{"formula": "tungsten (W)", "sg": "Im-3m", "case": "tensile axis ∥ [110], all other σij = 0", "xc": "r²SCAN", "distance between the W-W neighbours that the load stretches most (at 0% tensile strain) [Å]": 2.743, "distance between the W-W neighbours that the load stretches most (at 1% tensile strain) [Å]": 2.759, "distance between the W-W neighbours that the load stretches most (at 2.5% tensile strain) [Å]": 2.784, "distance between the W-W neighbours that the load stretches most (at 5% tensile strain) [Å]": 2.826, "distance between the W-W neighbours that the load stretches most (at 7.5% tensile strain) [Å]": 2.869, "distance between the W-W neighbours that the load stretches most (at 10% tensile strain) [Å]": 2.912}
{"formula": "amorphous In-Zn-O with In:Zn = 1:1", "case": "Zn atom (neighbours O at 1.94, 1.97, 2.00 and 2.45 Å; H at 1.66 Å; nearest metal Zn at 2.68 Å; 1.66 Å from the defect) at interstitial H (charge 0; as H on metal; nearest metals Zn at 1.7 Å, In at 2.2 Å, Zn at 2.3 Å, In at 2.6 Å and Zn at 2.9 Å)", "xc": "r²SCAN", "remark": "a learned potential made the glass; the structure isn't a minimum in HSE06; this form is never the stable one in HSE06", "net s spin on the atom (in its PAW sphere) [electrons]": -0.006, "net p spin on the atom (in its PAW sphere) [electrons]": 0.007, "net d spin on the atom (in its PAW sphere) [electrons]": 0.084}